Calculated properties

YCo3Sn2 (P6/mmm)
functional: r2SCAN meta-GGA
nearest neighbours (Co–Sn): 2.56 Å
nearest neighbours (Y–Sn): 3.17 Å

MnRuAs6 (C2/m)
functional: r2SCAN meta-GGA
nearest neighbours (Ru–As): 2.44 Å
nearest neighbours (As–As): 2.48 Å
nearest neighbours (Mn–As): 2.50 Å

Ag8In2Sn (C2/m)
functional: r2SCAN meta-GGA
nearest neighbours (Ag–In): 2.87 Å
nearest neighbours (Ag–Ag): 2.91 Å
nearest neighbours (Ag–Sn): 2.93 Å

NaPb2BiSe4 (P2/m)
functional: r2SCAN+rVV10
nearest neighbours (Na–Se): 2.93 Å
nearest neighbours (Bi–Se): 2.94 Å
nearest neighbours (Pb–Se): 3.05 Å

Mn5Ir (Cmmm)
functional: r2SCAN meta-GGA
nearest neighbours (Mn–Mn): 2.66 Å
nearest neighbours (Mn–Ir): 2.67 Å

Ag3Au4Sn (I4/mmm)
functional: r2SCAN meta-GGA
nearest neighbours (Ag–Au): 2.87 Å
nearest neighbours (Au–Sn): 2.93 Å

Sr2PdZn5 (Cmcm)
functional: r2SCAN meta-GGA
nearest neighbours (Zn–Zn): 2.51 Å
nearest neighbours (Pd–Zn): 2.59 Å
nearest neighbours (Sr–Pd): 3.16 Å
nearest neighbours (Sr–Zn): 3.19 Å

Ni3Ag5 (Cmmm)
functional: r2SCAN meta-GGA
nearest neighbours (Ni–Ag): 2.64 Å
nearest neighbours (Ni–Ni): 2.64 Å
nearest neighbours (Ag–Ag): 2.74 Å

K4Pa3UTe8 (R-3m)
functional: r2SCAN+rVV10
nearest neighbours (Pa–Te): 3.14 Å
nearest neighbours (U–Te): 3.16 Å
nearest neighbours (K–Te): 3.45 Å

Y3Pt2Ge3 (Cmcm)
functional: r2SCAN meta-GGA
nearest neighbours (Pt–Ge): 2.52 Å
nearest neighbours (Y–Pt): 2.98 Å
nearest neighbours (Y–Ge): 3.00 Å

Mg2AlSi (P21/m)
functional: r2SCAN meta-GGA
nearest neighbours (Al–Si): 2.58 Å
nearest neighbours (Mg–Si): 2.75 Å

TaVGaC (P-6m2)
functional: r2SCAN meta-GGA
nearest neighbours (V–C): 2.03 Å
nearest neighbours (Ta–C): 2.17 Å
nearest neighbours (V–Ga): 2.70 Å
nearest neighbours (Ta–Ga): 2.81 Å

K3AgMn2Cl9 (P-3m1)
functional: r2SCAN+U+rVV10
nearest neighbours (Mn–Cl): 2.42 Å
nearest neighbours (Ag–Cl): 2.58 Å
nearest neighbours (K–Cl): 3.50 Å

La2YMg (P4mm)
functional: r2SCAN meta-GGA
nearest neighbours (Y–Mg): 3.31 Å
nearest neighbours (La–Mg): 3.48 Å
nearest neighbours (La–Y): 3.68 Å

CuCoCrF6 (P-31c)
functional: r2SCAN+U
nearest neighbours (Cr–F): 1.93 Å
nearest neighbours (Co–F): 2.05 Å
nearest neighbours (Cu–F): 2.20 Å

TlNpSnCl6 (P-31c)
functional: r2SCAN+rVV10
nearest neighbours (Np–Cl): 2.75 Å
nearest neighbours (Sn–Cl): 2.83 Å
nearest neighbours (Tl–Cl): 3.17 Å

Ca2NiRhZn (Imm2)
functional: r2SCAN meta-GGA
nearest neighbours (Ni–Zn): 2.48 Å
nearest neighbours (Ni–Rh): 2.54 Å
nearest neighbours (Ca–Ni): 2.95 Å

angelellite (Fe4O3(AsO4)2) (P-1)
functional: r2SCAN+U
nearest neighbours (As–O): 1.67 Å
nearest neighbours (Fe–O): 1.79 Å

Zr2AuN (Cmcm)
functional: r2SCAN meta-GGA
nearest neighbours (Zr–N): 2.25 Å
nearest neighbours (Au–Au): 2.78 Å

Zr2N2Se (Immm)
functional: r2SCAN meta-GGA
nearest neighbours (Zr–N): 2.15 Å
nearest neighbours (Zr–Se): 2.79 Å

Fr2AgAlI6 (Fm-3m)
functional: r2SCAN+rVV10
nearest neighbours (Al–I): 2.78 Å
nearest neighbours (Ag–I): 3.01 Å
nearest neighbours (Fr–I): 4.10 Å

Tl3PaSb3S8 (R-3m)
functional: r2SCAN+rVV10
nearest neighbours (Pa–S): 2.73 Å
nearest neighbours (Sb–S): 2.75 Å
nearest neighbours (Tl–S): 3.17 Å

Pd6AuIn (C2/m)
functional: r2SCAN meta-GGA
nearest neighbours (Pd–Au): 2.80 Å
nearest neighbours (Pd–Pd): 2.80 Å
nearest neighbours (Pd–In): 2.81 Å

Li3AmBr6 (C2)
functional: r2SCAN+rVV10
nearest neighbours (Li–Br): 2.70 Å
nearest neighbours (Am–Br): 2.86 Å

FePt2Zn (Pmmm)
functional: r2SCAN meta-GGA
nearest neighbours (Fe–Pt): 2.67 Å
nearest neighbours (Pt–Zn): 2.68 Å

NaAlSn2F8 (P-1)
functional: r2SCAN meta-GGA
nearest neighbours (Al–F): 1.78 Å
nearest neighbours (Sn–F): 2.07 Å
nearest neighbours (Na–F): 2.18 Å

Ba4Y2Cu7O15 (Cmmm)
functional: r2SCAN meta-GGA
nearest neighbours (Cu–O): 1.82 Å
nearest neighbours (Y–O): 2.38 Å
nearest neighbours (Ba–O): 2.73 Å

Au2In3 (P63/mmc)
functional: r2SCAN meta-GGA
nearest neighbours (Au–In): 2.77 Å

Ba2CaAg3Bi4 (P-4m2)
functional: r2SCAN+rVV10
nearest neighbours (Ag–Bi): 2.81 Å
nearest neighbours (Ca–Bi): 3.08 Å
nearest neighbours (Ba–Ag): 3.75 Å

BaFe2Si2O7 (P21/c)
functional: r2SCAN+U
nearest neighbours (Si–O): 1.60 Å
nearest neighbours (Fe–O): 1.98 Å
nearest neighbours (Ba–O): 2.62 Å

KSrNpO4 (I4mm)
functional: r2SCAN meta-GGA
nearest neighbours (Np–O): 2.00 Å
nearest neighbours (Sr–O): 2.46 Å
nearest neighbours (K–O): 2.51 Å

KBeInCl4 (P2_1/m)
functional: r2SCAN+rVV10
nearest neighbours (Be–Cl): 2.01 Å
nearest neighbours (K–Cl): 3.06 Å
nearest neighbours (In–Cl): 3.12 Å